Cu (111), bare, reaction C4H7O2* + H2O → nPrCOOH + OH* at a full inhibitor layer of butanoic acid (bound by nPrCOOH → C4H7O2* + ½ H2; 6.1 per nm²), surface cell area 1.48 nm² by rev-vdW-DF2//r2SCAN+rVV10 (remark: r2SCAN+rVV10 missed its lab check on layers' densities and losses; a higher saddle may lie on the way; a lower path may exist; includes a rearrangement of the surface) → surface reaction barrier starting from the adsorbed state 1.15 eV
Si(100)-(2×1):H with one H per dimer atom, reaction Mo(NtBu)2(NMe2)2 → MoC12H30N4(H)* (in which the surface's Si-H bond parts, with what it took from the surface in brackets; Mo(NtBu)2(NMe2)2 = bis(tert-butylimido)bis(dimethylamido)molybdenum), surface cell area 2.36 nm² by optB88-vdW//r2SCAN+rVV10 (remark: r2SCAN+rVV10 missed its lab check on barriers; from a constrained structure, not a true saddle) → surface reaction barrier starting from the adsorbed state 0.44 eV, ΔE‡ relative to the separated reactants -0.44 eV